Calculated properties

langasite-type Ba3Fe3Si2TaO14, neutral O vacancy (site 1 of 3), periodic cell with 46 atoms by N12 (remark: not the ground state) → total magnetic moment per cell 30 μ_B, maximum atom-resolved spin moment 3.798 μ_B
H2MnPO5 (C2/c, #15), substitutional S impurity at the O site (next to 1 P), substitution level 1/20 by DFT (PBEsol) (remark: not the ground state) → total magnetic moment per cell 16 μ_B, maximum atom-resolved spin moment 3.347 μ_B
FeCoSn4 (I422, #97), neutral antisite Sn on the Fe sublattice, periodic cell with 24 atoms by DFT (r2SCAN) (remark: doubtful) → total magnetic moment per cell 10.94 μ_B
HfSnS2Se2 (P3m1, #156), substitutional Sb impurity at the Sn site (next to 6 Se), substitution level 1/8 by rVV10 (remark: doubtful: the moment doesn't fit the electron count, so bands are partly filled on this k-mesh) → total magnetic moment per cell 0.719 μ_B, maximum atom-resolved spin moment 0.076 μ_B